Computed values

formula, case, theory, remark, ΔE‡ from the separately adsorbed reactants [eV]
reaction cod* + O* → cyclo[CCH2CH2CHCHCH2CH2CH]* + OH* on Ru(0001), "cod: 1,5-cyclooctadiene", r2SCAN+rVV10//rev-vdW-DF2, the same calculation in rev-vdW-DF2 missed its lab check, 1.35